DFT results

Q: What does r2SCAN+rVV10 give for SrSn2GeBr8 in P2/m?
A: The electron effective mass is 0.81 m_e.

Task: estimate the DFT-r2SCAN result for AgTa(AsO4)2 in P-3m1, trigonal.
Answer: electron effective mass 0.80 m_e

Task: estimate the DFT-r2SCAN result for UB12H12 in P31c, trigonal.
Answer: electron effective mass 4.50 m_e

Q: What does r2SCAN+rVV10 give for Ba2Ti3S8 in C2/m, monoclinic?
A: The electron effective mass is 1.70 m_e.

Task: estimate the DFT-r2SCAN result for NaBaTiNbO6 in F-43m.
Answer: electron effective mass 0.58 m_e

Q: What does r2SCAN+rVV10 give for FrMg4P3 in P4/mmm, tetragonal?
A: The electron effective mass is 0.35 m_e.

Q: What does r2SCAN+rVV10 give for Cs2RuCl6 in Fm-3m, cubic?
A: The electron effective mass is 4.30 m_e.

Q: What does r2SCAN+rVV10 give for AgZnGaTe3 in Cm, monoclinic?
A: The electron effective mass is 0.11 m_e.

Task: estimate the r2SCAN+rVV10 result for CaC8O4F4·4H2O in P21/m, monoclinic.
Answer: electron effective mass 7.10 m_e

Task: estimate the DFT-r2SCAN result for (VO)2(SeO3)3 in P21/c, monoclinic.
Answer: electron effective mass 11.00 m_e

Q: What does r2SCAN+rVV10 give for CaPb3S4 in Cmmm?
A: The electron effective mass is 0.20 m_e.

Task: estimate the DFT-r2SCAN result for RbBrF6 in R-3.
Answer: electron effective mass 7.80 m_e